Computed values

Hg3SeS2 (space group Cc) was studied in r2SCAN, where its net spin moment equals 0.0 μB per atom. Within r2SCAN+rVV10, Hg5Ga2Se8 (space group I-4m2) is found to have a formation energy of the most stable exchange antisite pair of 0.02 eV. LiCuTe (space group F-43m) was studied in r2SCAN+rVV10, where its crystallographic density D_x equals 5.90 g/cc, its decomposition energy (negative if stable) equals 15 meV per atom and its energy of cohesion equals 3.36 eV atom⁻¹. orthorhombic LaGaO3 (space group Pnma) was studied in r2SCAN (on a learned potential's structures, which DFT didn't relax again where its forces were small, with any size correction from that potential's own relaxations) (remark: here with no correction for the supercell's size), where its O vacancy migration barrier along the lowest-energy path equals 0.31 eV. Within r2SCAN+rVV10, the (0001) facet of TlZrTe2 (space group P-3m1) is found to have a surface energy of 0.4 J/m2. Within r2SCAN, the (331) facet of ScPd6Cu (space group Fm-3m) is found to have a surface energy of 1.6 J/m2. The (110) surface of Ta3Zn3N (space group Fd-3m) was studied in r2SCAN, where its work function Φ equals 4.4 eV. Within HSE06, Ag4TeSe2 (space group P1) is found to have a computed energy gap of 0.8 eV.